We ran HSE06 on a neutral V(Sb) center (next to 1 Ga and 3 In) in orthorhombic ordered In0.75Ga0.25Sb (space group Pmm2) (32-atom supercell, referenced to the pure elements) (remark: doubtful: it includes the strain energy of another functional's geometry) and found that its E_f is 2.91 eV.
We ran HSE06 on the (11-20) surface of SrCaAu2Ga2 (space group P-3m1) (9.1 Å film) (remark: doubtful: it includes the strain energy of another functional's geometry) and found that its specific surface energy is 0.89 J m⁻².
We ran PBEsol on AuSn5P4 (space group I4/mmm) and found that its c33 is 176.0 GPa, its c44 is 19.69 GPa, its polycrystalline Poisson's ratio ν (Hill average) is 0.313, its longitudinal sound velocity v_l (polycrystalline) is 4.270 km s⁻¹, its speed of sound (shear waves, polycrystal) is 2.227 km s⁻¹ and its elastic-constant Debye temperature T_D is 267.6 K.
When a Re(Zr) center (12-fold site) in tetragonal Te4Zr5 (space group I4/m) (on 1 of 15 sublattice sites) is calculated with HSE06, the DOS near E_F (about ±0.4 eV) is 0.417 states/eV per atom.
We ran r²SCAN on a neutral V(Pd) center (site 2 of 5) in tetragonal AgHfPd14 (space group P4/mmm) (32 atoms/cell) and found that its DOS near E_F (about ±0.4 eV) is 1.034 states/eV per atom.
When monoclinic S3SeSn4Te4 (space group Cm) is calculated with PBEsol, the DOS near E_F (about ±0.4 eV) is 0.395 states/eV per atom.
We ran PBEsol on a neutral Ag(i) center in monoclinic Ag2Mo3O16Te3 (space group C2) (24-atom supercell, referenced to the pure elements) and found that its E_f is 2.01 eV.
When Cu substituting for Cd in K2BaCd2Te4 (space group P-1) (1 in 6) is calculated with HSE06, the computed largest energy gap near the Fermi level is 1.954 eV and the computed HOMO-LUMO gap is 0.000 eV.
We ran PBEsol on a neutral V(La) center (site 2 of 2) in monoclinic La2ScY (space group Cm) (36 atoms/cell) and found that its average nearest-neighbor outward relaxation at the defect site is -0.024 Å and its maximum change in position of a host atom is 0.251 Å.
We ran BLYP on the orthorhombic As2BGa2Sb (100) surface (space group Imm2) (9.7 Å slab) and found that its valence band maximum below the vacuum level is 4.79 eV.
When a Fe(Se) center (site 2 of 2) in beta-O2Se (space group Pmc21) (on 1 of 8 sublattice sites) is calculated with r²SCAN (remark: doubtful: it includes the strain energy of another functional's geometry), the energy of substitution is -0.53 eV.
When the tetragonal InLaY2 (100) surface (space group I-4m2) (4.8 Å slab) is calculated with r2SCAN+SOC, the DOS near E_F (about ±0.2 eV) is 1.332 states/eV per atom.
We ran WC on the (010) surface of InAl2AsSb2 (space group Imm2) (12.9 Å film) and found that its valence band maximum below the vacuum level is 4.77 eV.
When a neutral V(Se) center (site 2 of 2) in monoclinic MgSc5Se6 (space group C2/m) (36-atom supercell, referenced to the pure elements) is calculated with r²SCAN, the E_f is 3.85 eV.
When an I(Se) center in monoclinic Cd3SeTe2 (space group Cc) (on 1 of 6 sublattice sites) is calculated with r²SCAN (remark: doubtful), the energy of substitution is 1.30 eV.
We ran EV93 on As substituting for O (site 2 of 3) in ZnSO4 (space group Pnma) (6.25% As) and found that its net magnetic moment of the simulation cell (spin only) is 1.002 Bohr magnetons and its maximum site-projected spin moment is 0.418 Bohr magnetons.
We ran vdW-DF-cx on the orthorhombic Pt2Ta (001) surface (space group Immm) (12.7 Å slab) (remark: doubtful: it includes the strain energy of another functional's geometry) and found that its specific surface energy is 2.94 J m⁻².
When a (100) film of Pt4Ni4Ga (about 8 Å thick (on the ordered crystal's own axes), with Co for the outermost Ni) is calculated with PBEsol, the nearest-neighbor distance averaged over all atoms is 2.462 Å, the thickness excluding van der Waals radii is 6.637 Å and the shortest interatomic distance between a substituted site and the remainder of the film is 2.408 Å.
We ran PET-OMat-S (machine-learned potential) on FeSeS (space group P21/c) and found that its volume per atom is 15.1 A^3/atom.
We ran LDA on the rhombohedral C2Mo2V (11-20) surface (space group R-3m) (7.4 Å slab) (remark: doubtful: it includes the strain energy of another functional's geometry) and found that its specific surface energy is 3.52 J m⁻².
We ran r2SCAN+SOC on a Ga(Au) center in cubic Au4BaBi (space group F-43m) (on 1 of 16 sublattice sites) (remark: doubtful: it includes the strain energy of another functional's geometry) and found that its energy of substitution is 0.01 eV.
We ran r²SCAN on Ir substituting for Al in NiAs-type AlP (space group P63/mmc) (2.78% Ir) and found that its unit-cell parameter a is 3.601 Å, its cell length c is 5.682 Å, its average nearest-neighbor distance at the 6-coordinate dopant site is 2.465 Å and its relative variation of the volume per atom is -0.251 %.
We ran HSE06 on a slab cut parallel to the (0001) plane of Fe6Ge4Mg (roughly 13 angstroms thick, using the ordered phase's crystallographic axes, outermost germanium atoms replaced by tin) and found that its DOS near E_F (about ±0.2 eV) is 0.307 states/eV per atom, its electron spin polarization in an energy window around E_F is 3.44 % and its maximum site-projected spin moment is 2.956 Bohr magnetons.
When the (100) surface of BaScSi (space group P4/nmm) (4.8 Å film) is calculated with MGGAC, the DOS near E_F (about ±0.2 eV) is 1.459 states/eV per atom.
When the monoclinic KO3Ru (010) surface (space group P21/c) (8.2 Å slab) is calculated with PBEsol+DMFT, the largest paramagnetic-state d-shell local moment at long times is 0.694 Bohr magnetons and the maximum equal-time d-shell moment is 1.575 Bohr magnetons.
When NaHClBr (space group Cm) is calculated with PET-OMAD-S (machine-learned potential) (remark: without LO-TO splitting), the highest-frequency Γ mode without LO–TO splitting is 1241 cm⁻¹.
When Pt5Zn3 (space group Cmmm) is calculated with r²SCAN, the DOS near E_F (about ±0.4 eV) is 0.477 states/eV per atom.
When Ru substituting for Co (site 4 of 7) in IrRh6Co7 (space group P3m1) (14.3% Ru) is calculated with r²SCAN, the DOS near E_F (about ±0.4 eV) is 1.061 states/eV per atom, the electron spin polarization in an energy window around E_F is -12.77 %, the net magnetic moment of the simulation cell (spin only) is 15.56 Bohr magnetons and the maximum site-projected spin moment is 2.183 Bohr magnetons.
When the orthorhombic BiO3Sc (100) surface (space group Pnma) (5.8 Å slab) is calculated with r²SCAN, the electron affinity is 2.78 eV.
When trigonal Cs2H6Si (space group P-3m1) is calculated with r²SCAN, the unit-cell parameter a is 5.832 Å and the cell length c is 4.911 Å.
When a neutral Ag(Sc) center in tetragonal AgNiSc2 (space group P4/mmm) (32-atom supercell, referenced to the pure elements) is calculated with PBEsol, the E_f is 0.50 eV.
We ran r²SCAN on the tetragonal N4Ti4V (001) surface (space group I4/m) (6.3 Å slab) and found that its workfunction is 2.90 eV.